{"formula": "Ti3Pd2PtGe2Si", "sg": "Amm2", "case": "+3% uniaxial strain along [001]", "xc": "OFR2", "density of states within about 0.2 eV of the Fermi energy [states/eV per atom]": 0.480}
{"formula": "NiCoSn4", "sg": "I422", "xc": "r2SCAN", "density of states within about 0.2 eV of the Fermi energy [states/eV per atom]": 0.435}
{"formula": "ReTe2", "sg": "P-6m2", "xc": "rev-vdW-DF2", "density of states within about 0.2 eV of the Fermi energy [states/eV per atom]": 0.896}
{"formula": "AgInGa5", "sg": "P4/mmm", "case": "-1.2% biaxial strain in the (110) plane", "xc": "LDA", "density of states within about 0.2 eV of the Fermi energy [states/eV per atom]": 0.397}
{"formula": "Mn2Au4Pd3", "sg": "C2/m", "case": "constrained to the Mn2Au4Cu3 lattice", "xc": "HISS", "density of states within about 0.2 eV of the Fermi energy [states/eV per atom]": 0.252, "degree of spin polarisation around E_F [%]": -8.99, "largest on-site spin moment [μB]": 4.525}
{"formula": "CoNi2PdGe4", "sg": "Pm", "xc": "r2SCAN", "density of states within about 0.2 eV of the Fermi energy [states/eV per atom]": 0.302}
{"formula": "VP4", "sg": "C2/c", "xc": "PBEsol", "density of states within about 0.2 eV of the Fermi energy [states/eV per atom]": 0.447}
{"formula": "Sr4AuZn3", "sg": "Pmm2", "xc": "PBEsol", "density of states within about 0.2 eV of the Fermi energy [states/eV per atom]": 0.771, "polycrystalline shear modulus in the Voigt-Reuss-Hill approximation [GPa]": 12.47, "Hill-averaged Young's modulus [GPa]": 32.87, "Voigt-Reuss-Hill Poisson ratio ν_VRH": 0.317, "longitudinal wave speed c_L in a polycrystal [km s⁻¹]": 2.990, "speed of sound (shear waves, polycrystal) [km s⁻¹]": 1.547}
{"formula": "KDyO2", "sg": "R-3m", "xc": "r2SCAN", "remark": "doubtful: the average over energy may be far from the value at the Fermi level itself, and can even change the other way", "density of states within about 0.2 eV of the Fermi energy [states/eV per atom]": 1.060}
{"formula": "NbMoS4", "case": "sheet", "xc": "r2SCAN", "density of states within about 0.2 eV of the Fermi energy [states/eV per atom]": 0.476}
{"formula": "TaO2", "sg": "P-3m1", "xc": "r2SCAN+D3(BJ)", "density of states within about 0.2 eV of the Fermi energy [states/eV per atom]": 0.704, "average band velocity magnitude at E_F [10⁵ m/s]": 3.099}
{"formula": "Y4Ag2ZnGa", "sg": "R-3m", "case": "+2.25% shear strain between [1-100] and [11-20]", "xc": "r2SCAN", "density of states within about 0.2 eV of the Fermi energy [states/eV per atom]": 0.643, "ΔE vs. the undeformed cell [meV atom⁻¹]": 1.227, "shear stress τ [GPa]": 0.752}
{"formula": "Co2Ga2Ge", "sg": "P-3m1", "case": "(0001) biaxial strain, ε = -1%", "xc": "LDA", "density of states within about 0.2 eV of the Fermi energy [states/eV per atom]": 0.626}
{"formula": "tetragonal MoB", "case": "under 6 GPa", "xc": "r2SCAN", "density of states within about 0.2 eV of the Fermi energy [states/eV per atom]": 0.304}
{"formula": "MgPd5Ga2", "sg": "I4/mmm", "xc": "r2SCAN+rVV10", "density of states within about 0.2 eV of the Fermi energy [states/eV per atom]": 0.324}
{"formula": "Y3Si7", "sg": "Cmmm", "xc": "r2SCAN", "density of states within about 0.2 eV of the Fermi energy [states/eV per atom]": 0.304}
{"formula": "A15 V3Au", "xc": "AM05", "density of states within about 0.2 eV of the Fermi energy [states/eV per atom]": 1.802}
{"formula": "AgNi2VS4", "sg": "P-42m", "xc": "rev-vdW-DF2+SOC", "density of states within about 0.2 eV of the Fermi energy [states/eV per atom]": 0.808, "largest on-site spin moment [μB]": 0.502, "maximum on-site orbital magnetic moment (absolute value) [μB]": 0.056}
{"formula": "Nb6Ga2C", "sg": "I4/mmm", "xc": "PBEsol", "density of states within about 0.2 eV of the Fermi energy [states/eV per atom]": 0.657}
{"formula": "Zr3SSe3Te2", "sg": "P3m1", "case": "-1.2% biaxial strain in the (0001) plane", "xc": "LDA", "density of states within about 0.2 eV of the Fermi energy [states/eV per atom]": 0.260}
{"formula": "Fe5CoNi", "sg": "Cm", "xc": "LDA", "density of states within about 0.2 eV of the Fermi energy [states/eV per atom]": 1.050, "degree of spin polarisation around E_F [%]": -46.64, "largest on-site spin moment [μB]": 2.559}
{"formula": "FeIr8", "sg": "I4/mmm", "xc": "TM", "density of states within about 0.2 eV of the Fermi energy [states/eV per atom]": 0.958, "degree of spin polarisation around E_F [%]": 10.80, "largest on-site spin moment [μB]": 2.521}
{"formula": "FeCo", "sg": "Pnma", "measured": "FeCo (Pm-3m): ordered moment = 2.9 μB (for Fe)", "xc": "LDA+SOC", "density of states within about 0.2 eV of the Fermi energy [states/eV per atom]": 1.667, "largest on-site spin moment [μB]": 2.263, "maximum on-site orbital magnetic moment (absolute value) [μB]": 0.059}
{"formula": "PtCoGa", "sg": "C2/m", "xc": "TM", "density of states within about 0.2 eV of the Fermi energy [states/eV per atom]": 0.581, "degree of spin polarisation around E_F [%]": -47.60, "largest on-site spin moment [μB]": 1.545}
{"formula": "TiMo2SiN2", "sg": "P4mm", "case": "constrained to the CrMo2SiN2 lattice", "xc": "BEEF-vdW", "density of states within about 0.2 eV of the Fermi energy [states/eV per atom]": 0.884}
{"formula": "TiMoNiGa5", "sg": "Pmm2", "xc": "LDA", "density of states within about 0.2 eV of the Fermi energy [states/eV per atom]": 0.644}
{"formula": "Ir3Te4", "sg": "R-3m", "case": "+1.6% (11-20) biaxial strain, out-of-plane dimension fixed", "xc": "r2SCAN", "density of states within about 0.2 eV of the Fermi energy [states/eV per atom]": 0.897, "half-trace of the in-plane stress tensor (compression negative) [GPa]": 1.592}
{"formula": "NbP2", "sg": "P6/mmm", "xc": "PBEsol", "density of states within about 0.2 eV of the Fermi energy [states/eV per atom]": 0.705, "average band velocity magnitude at E_F [10⁵ m/s]": 6.096}
{"formula": "MoAs2", "sg": "C2/m", "case": "+3.6% (001) biaxial strain, out-of-plane dimension fixed", "xc": "HSE06", "density of states within about 0.2 eV of the Fermi energy [states/eV per atom]": 0.295}
{"formula": "Ca2HfFeO6", "sg": "Fm-3m", "case": "on the lattice of Ba2HfFeO6", "xc": "LDA", "density of states within about 0.2 eV of the Fermi energy [states/eV per atom]": 0.382, "degree of spin polarisation around E_F [%]": -99.80, "largest on-site spin moment [μB]": 1.675}
{"formula": "Sn3SeTe2", "sg": "I4/mmm", "case": "constrained to the Ge3SeTe2 lattice", "xc": "PBEsol", "density of states within about 0.2 eV of the Fermi energy [states/eV per atom]": 0.146}
{"formula": "LaRuMnSi2", "sg": "I-4m2", "xc": "HSE12s", "density of states within about 0.2 eV of the Fermi energy [states/eV per atom]": 0.273, "degree of spin polarisation around E_F [%]": 10.87, "largest on-site spin moment [μB]": 3.924}